Task: estimate the DFT (r2SCAN) result for MgZnBeO3 in P2_1, monoclinic.
Answer: density 4.13 g/cm3, E_hull (compound itself excluded from the hull) 61 meV atom⁻¹ and E_coh 5.05 eV/atom

Q: What does DFT (r2SCAN) give for ordered Ge0.25Si0.75 in P-4m2, tetragonal?
A: The density is 3.14 g/cm3, the E_hull (compound itself excluded from the hull) is 8 meV atom⁻¹ and the E_coh is 4.46 eV/atom.

Q: What does DFT (r2SCAN) give for MgSiP2 in Pna2_1, orthorhombic?
A: The density is 2.27 g/cm3, the E_hull (compound itself excluded from the hull) is -74 meV atom⁻¹ and the E_coh is 3.82 eV/atom.
Experimentally, MgSiP2 (chalcopyrite, I-42d) has a density of 2.29 g/cm³ (from lattice constants).

Q: What does DFT (r2SCAN) give for LiVO2 in Fd-3m?
A: The density is 4.29 g/cm3 and the E_coh is 5.53 eV/atom.
Measurements on it find a density of 4.23 g/cm³ (high-pressure form, cubic, single crystal).

Task: estimate the r2SCAN+rVV10 result for BiRhO3 in Cmcm.
Answer: density 9.94 g/cm3 and E_coh 4.55 eV/atom

Q: What does DFT (r2SCAN) give for In6B in Imm2?
A: The density is 6.92 g/cm3, the E_coh is 2.86 eV/atom and the total DOS at the Fermi energy is 0.39 per eV per atom.

Q: What does DFT (r2SCAN) give for Cs2RbFe2GaO6 in P2_1, monoclinic?
A: The density is 4.88 g/cm3, the E_hull (compound itself excluded from the hull) is 14 meV atom⁻¹ and the E_coh is 4.46 eV/atom.

Q: What does DFT (r2SCAN) give for HfMnZn2 in Pmm2, orthorhombic?
A: The density is 9.64 g/cm3, the E_hull (compound itself excluded from the hull) is 31 meV atom⁻¹, the E_coh is 3.33 eV/atom and the total DOS at the Fermi energy is 0.50 per eV per atom.

Q: What does r2SCAN+rVV10 give for BiRh3S6 in P2_12_12_1, orthorhombic?
A: The density is 6.46 g/cm3, the E_hull (compound itself excluded from the hull) is 41 meV atom⁻¹ and the E_coh is 4.41 eV/atom.

Q: What does r2SCAN+rVV10 give for V3Tc2MnRu2 in Fmmm, orthorhombic?
A: The density is 9.42 g/cm3, the E_coh is 5.96 eV/atom and the total DOS at the Fermi energy is 0.505 per eV per atom.

Task: estimate the DFT (r2SCAN) result for Ba4Ca3MgSi4 in Pm, monoclinic.
Answer: density 3.51 g/cm3, E_hull (compound itself excluded from the hull) 21 meV atom⁻¹ and E_coh 3.40 eV/atom

Q: What does DFT (r2SCAN) give for TaMo4C in I4/mmm, tetragonal?
A: The density is 11.25 g/cm3, the E_hull (compound itself excluded from the hull) is -7 meV atom⁻¹, the E_coh is 6.59 eV/atom and the total DOS at the Fermi energy is 0.39 per eV per atom.

Task: estimate the DFT (r2SCAN) result for Ca2RhSi in P2_1/m, monoclinic.
Answer: density 3.51 g/cm3, E_hull (compound itself excluded from the hull) 121 meV atom⁻¹, E_coh 4.15 eV/atom and total DOS at the Fermi energy 0.31 per eV per atom

Q: What does DFT (r2SCAN) give for WNF in P-3?
A: The density is 10.11 g/cm3, the E_hull (compound itself excluded from the hull) is 39 meV atom⁻¹, the E_coh is 5.95 eV/atom and the total DOS at the Fermi energy is 0.07 per eV per atom.

Q: What does r2SCAN+rVV10 give for Ni2SiTe4 in P21/m?
A: The density is 6.35 g/cm3, the E_hull (compound itself excluded from the hull) is 70 meV atom⁻¹, the E_coh is 3.70 eV/atom and the total DOS at the Fermi energy is 0.27 per eV per atom.

Q: What does DFT (r2SCAN) give for MnAl2 in P4/mmm, tetragonal (non-spin-polarized)?
A: The density is 3.90 g/cm3, the E_coh is 3.52 eV/atom and the total DOS at the Fermi energy is 0.514 per eV per atom.

Task: estimate the r2SCAN+rVV10 result for Si3S4 in P2_12_12_1, orthorhombic.
Answer: density 2.06 g/cm3, E_hull (compound itself excluded from the hull) 33 meV atom⁻¹ and E_coh 4.43 eV/atom

Q: What does r2SCAN+U+rVV10 give for Pb2TiO3 in P4/mmm, tetragonal?
A: The density is 8.25 g/cm3, the E_hull (compound itself excluded from the hull) is 215 meV atom⁻¹ and the total DOS at the Fermi energy is 0.10 per eV per atom.

Q: What does DFT (r2SCAN) give for ZrTa2Ge3 in P21/c?
A: The density is 10.57 g/cm3, the E_hull (compound itself excluded from the hull) is 64 meV atom⁻¹ and the total DOS at the Fermi energy is 0.33 per eV per atom.

Q: What does r2SCAN+rVV10 give for MgW2CoP4 in P6_3/mmc, hexagonal?
A: The density is 8.21 g/cm3, the E_hull (compound itself excluded from the hull) is 84 meV atom⁻¹, the E_coh is 5.19 eV/atom and the total DOS at the Fermi energy is 0.38 per eV per atom.

Task: estimate the r2SCAN+rVV10 result for CaV2O6 in Cmce, orthorhombic.
Answer: density 3.09 g/cm3, E_hull (compound itself excluded from the hull) 10 meV atom⁻¹ and E_coh 6.06 eV/atom

Q: What does DFT (r2SCAN) give for CrIrSi2 in P2_1/c, monoclinic?
A: The density is 9.23 g/cm3, the E_hull (compound itself excluded from the hull) is 102 meV atom⁻¹, the E_coh is 5.43 eV/atom and the total DOS at the Fermi energy is 0.31 per eV per atom.

Task: estimate the r2SCAN+rVV10 result for LiMnAs in P4/nmm, tetragonal.
Answer: density 4.23 g/cm3, E_hull (compound itself excluded from the hull) -59 meV atom⁻¹ and E_coh 3.41 eV/atom
Experimentally, LiMnAs (P4/nmm) has a density of 4.02 g/cm³ (LiMnP type, measured density).

Task: estimate the DFT (r2SCAN) result for ordered Sc0.8In0.2N in R-3m, rhombohedral.
Answer: density 5.21 g/cm3, E_hull (compound itself excluded from the hull) 53 meV atom⁻¹ and E_coh 5.96 eV/atom

Q: What does DFT (r2SCAN) give for SrV3In5 in P6/mmm, hexagonal?
A: The density is 6.54 g/cm3, the E_hull (compound itself excluded from the hull) is 138 meV atom⁻¹, the E_coh is 3.21 eV/atom and the total DOS at the Fermi energy is 0.75 per eV per atom.

Q: What does r2SCAN+U give for ZnGaMoO4 in R3m, rhombohedral?
A: The density is 6.13 g/cm3 and the E_hull (compound itself excluded from the hull) is 26 meV atom⁻¹.

Task: estimate the DFT (r2SCAN) result for ThMnFeGa2 in I-4m2, tetragonal.
Answer: density 8.61 g/cm3, E_hull (compound itself excluded from the hull) 121 meV atom⁻¹, E_coh 4.24 eV/atom and total DOS at the Fermi energy 0.60 per eV per atom

Task: estimate the DFT (r2SCAN) result for HfW2O6 in P21/c.
Answer: density 10.40 g/cm3, E_hull (compound itself excluded from the hull) 56 meV atom⁻¹ and E_coh 6.98 eV/atom

Q: What does DFT (r2SCAN) give for ZrMo3B2C2 in Amm2, orthorhombic?
A: The density is 8.02 g/cm3, the E_hull (compound itself excluded from the hull) is 63 meV atom⁻¹, the E_coh is 6.77 eV/atom and the total DOS at the Fermi energy is 0.32 per eV per atom.

Q: What does DFT (r2SCAN) give for Pt4Ge in I4/mmm, tetragonal?
A: The density is 17.60 g/cm3, the E_hull (compound itself excluded from the hull) is 2 meV atom⁻¹, the E_coh is 5.57 eV/atom and the total DOS at the Fermi energy is 0.80 per eV per atom.

Q: What does r2SCAN+rVV10 give for NbSe3 in P21/m (no spin)?
A: The density is 6.26 g/cm3, the E_coh is 4.52 eV/atom and the total DOS at the Fermi energy is 0.178 per eV per atom.
In experiments on NbSe3 (monoclinic, Pm), the density is 6.406 g/cm³.

Task: estimate the r2SCAN+rVV10 result for LiCaB3As in I4/mmm.
Answer: density 3.14 g/cm3, E_hull (compound itself excluded from the hull) 13 meV atom⁻¹, E_coh 4.99 eV/atom and total DOS at the Fermi energy 0.07 per eV per atom